Within HSE06 with r2SCAN's spin-orbit shift, a phosphorene/ZrNCl van der Waals heterostructure is found to have a calculated band gap of ZrNCl of 2.88 eV and a calculated band gap of phosphorene of 1.55 eV.
Within HSE06 with r2SCAN's spin-orbit shift, WSSe on SnSe2 (remark: unreliable, as it has next to no gap) is found to have a calculated band gap of SnSe2 of 1.45 eV and a calculated band gap of WSSe of 1.90 eV.
Within HSE06 with r2SCAN's spin-orbit shift, a PtTeS/MoSeS van der Waals heterostructure is found to have a calculated band gap of MoSeS of 1.94 eV and a calculated band gap of PtTeS of 1.23 eV.
a SnSb2Te4/MoTe2 van der Waals heterostructure was studied in HSE06 with r2SCAN's spin-orbit shift, where its calculated band gap of MoTe2 equals 1.37 eV and its calculated band gap of SnSb2Te4 equals 0.585 eV.
Within HSE06 with r2SCAN's spin-orbit shift, a Ca(OH)2/MoTeS van der Waals heterostructure is found to have a calculated band gap of MoTeS of 1.49 eV and a calculated band gap of Ca(OH)2 of 5.13 eV.
a ZrS3/phosphorene van der Waals heterostructure was studied in HSE06 with r2SCAN's spin-orbit shift, where its calculated band gap of phosphorene equals 1.55 eV and its calculated band gap of ZrS3 equals 2.01 eV.
a GeI2/PtS2 van der Waals heterostructure was studied in HSE06 with r2SCAN's spin-orbit shift, where its calculated band gap of PtS2 equals 2.62 eV and its calculated band gap of GeI2 equals 2.66 eV.
a GeI2/PtSSe van der Waals heterostructure was studied in HSE06 with r2SCAN's spin-orbit shift, where its calculated band gap of PtSSe equals 2.11 eV and its calculated band gap of GeI2 equals 2.66 eV.